First-principles data

According to DFT (r2SCAN), Pd2Cu3Ga8 (Cmmm) has a formation energy per atom of -0.2 eV/atom. At the DFT (r2SCAN) level, triclinic ZnTiSb2O6 (P1, No. 1) shows a formation energy per atom of -2.0 eV/atom. According to DFT (r2SCAN), cubic BaSrAuZn (F-43m, No. 216) has a formation energy per atom of -0.4 eV/atom. According to DFT (r2SCAN), Lu4SiSe3 (I4/mmm) has a formation energy per atom of -1.7 eV/atom. According to DFT (r2SCAN), tetragonal Ta2Au (P4_2/mnm, No. 136) has a formation energy per atom of -0.1 eV/atom. At the DFT (r2SCAN) level, orthorhombic CaPd3Bi (Imma, No. 74) shows a formation energy per atom of -0.5 eV/atom. According to DFT (r2SCAN), Cu11Ga9 (C2/m) has a formation energy per atom of -0.1 eV/atom. At the r2SCAN+rVV10 level, Sr2Eu2Sb2O (I4/mmm) shows a formation energy per atom of -1.9 eV/atom. At the DFT (r2SCAN) level, Pd3GaO6 (Cmmm) shows a formation energy per atom of -0.8 eV/atom. At the r2SCAN+U level, LiMnAsO4 (Pnma) shows a formation energy per atom of -2.0 eV/atom. At the DFT (r2SCAN) level, orthorhombic ScFeSi2 (Pbam, No. 55) shows a formation energy per atom of -0.6 eV/atom. At the DFT (r2SCAN) level, tetragonal MgZn2Ga2 (I4/mmm, No. 139) shows a formation energy per atom of 0.0 eV/atom. At the DFT (r2SCAN) level, monoclinic Be2GeCl6 (C2/c, No. 15) shows a formation energy per atom of -1.3 eV/atom. At the r2SCAN+U level, LaAcCr2O8 (I-4m2) shows a formation energy per atom of -2.8 eV/atom. At the DFT (r2SCAN) level, trigonal MgRhTeO6 (P-31c, No. 163) shows a formation energy per atom of -1.4 eV/atom. At the r2SCAN+U level, tetragonal KMoO(PO4)Cl (P4/nmm, No. 129) shows a formation energy per atom of -2.2 eV/atom.